When NbO₆VZn (space group Cm, no. 8) is calculated with M06-SX, the calculated band-gap energy is 4.61 eV.
We ran SG4 on IrPt₃W₄ (space group Fmm2, no. 42) and found that its calculated band-gap energy is 0.00 eV.
We ran DFT-r2SCAN on Ge₂NiPtSi₂Zr₄ (space group Cm, no. 8) and found that its V/N is 17.0 Å³ per atom.
When Au₂Bi₂SbSn (space group Cm, no. 8) (at 2 GPa) is calculated with DFT-PBEsol, the V/N is 26.1 Å³ per atom.